First-principles data

* Si-Ge bond oxidation in an aqueous medium with H2SO5 as the oxidizing agent (SiGe represented by a Si(GeH3)2(OH)-GeH3 cluster), stepwise oxidation mechanism, with 3 additional explicit waters, etchant as a preformed complex at 1 M: ωB97M-V/SMD//B3LYP-D4 (remark: this method missed its lab check) Gibbs energy of the reactant complex relative to the separated reactants (25 °C) 16.8 kJ/mol, Gibbs energy of the intermediate relative to the separated reactants (adduct, 25 °C) 74.4 kJ/mol, Gibbs energy of the second transition state relative to the separated reactants (Ge-O forms, Si-Ge breaks, O-O breaks and 2 H transfers, 25 °C) 82.6 kJ/mol, Gibbs energy of the product complex relative to the separated reactants (25 °C) -439.5 kJ/mol
* aqueous cleavage of the Ge-Ge bond of Ge(OH)2-Ge on an edge of a ten-atom cage cut from germanium and capped with H, as on a (100) face (a cluster model of germanium) by F⁻, 3 additional explicit water molecules, 1 M etchant, associative mechanism: r2SCAN-D4/SMD//B3LYP-D4 (remark: this method missed its lab check) Gibbs energy of the reactant complex relative to the separated reactants (25 °C) 15.3 kJ/mol, Gibbs energy of the first transition state relative to the separated reactants (Ge-F forms, 25 °C) 61.9 kJ/mol, Gibbs energy of the first intermediate relative to the separated reactants (adduct, 25 °C) 36.5 kJ/mol, Gibbs energy of the second transition state relative to the separated reactants (Ge-Ge breaks, 25 °C) 91.7 kJ/mol, Gibbs energy of the second intermediate relative to the separated reactants (with the bond broken and a new group on the center, 25 °C) 83.1 kJ/mol, Gibbs energy of the third transition state relative to the separated reactants (H transfer, 25 °C) 99.2 kJ/mol
* the aqueous cleavage of the Si-N bond of SiF3-NHSiF3 (a cluster model of silicon nitride) by HF with H3O⁺, 3 further explicit waters, etchant at 1 mol/L, its parts already together, associative path: PBE0-D3(BJ)/SMD//B3LYP-D4 (remark: this method missed its lab check) Gibbs energy of the reactant complex relative to the separated reactants (25 °C) 31.8 kJ/mol, Gibbs energy of the first intermediate relative to the separated reactants (adduct, 25 °C) 15.1 kJ/mol, Gibbs energy of the second transition state relative to the separated reactants (H transfer, 25 °C) 25.1 kJ/mol, Gibbs energy of the second intermediate relative to the separated reactants (adduct, 25 °C) 3.5 kJ/mol, Gibbs energy of the third transition state relative to the separated reactants (Si-N breaks, 25 °C) 13.6 kJ/mol
* hydrolysis of the Si–O bond in SiF3-OZr(OH)3 (zirconium silicate cluster model) by water in aqueous solution, extra explicit H2O: 3, medium: pure water, mechanism: associative: ωB97M-V/SMD//B3LYP-D4 (remark: this method missed its lab check; includes the metal's uptake of water; the metal may hold too few waters; forms with a further bridge, which can be much lower, were left out) Gibbs energy of the reactant complex relative to the separated reactants (25 °C) -41.7 kJ/mol, Gibbs energy of the first transition state relative to the separated reactants (Si-O forms and H transfer, 25 °C) -18.5 kJ/mol, Gibbs energy of the first intermediate relative to the separated reactants (adduct, 25 °C) -50.9 kJ/mol, Gibbs energy of the second transition state relative to the separated reactants (2 H transfers, 25 °C) -2.2 kJ/mol, Gibbs energy of the second intermediate relative to the separated reactants (adduct, 25 °C) -35.7 kJ/mol, Gibbs energy of the third transition state relative to the separated reactants (Si-O forms, 25 °C) -10.4 kJ/mol